NaO in C2/m, monoclinic by r2SCAN → density 2.396 g/cm³, mean distance to the nearest neighbour 1.915 Å, lattice constant a 6.476 Å, lattice constant b 4.178 Å, lattice constant c 4.376 Å, β of the conventional cell 114.1 ° [experiment: NaO (hexagonal, P-62m): density = 2.6 g/cm³]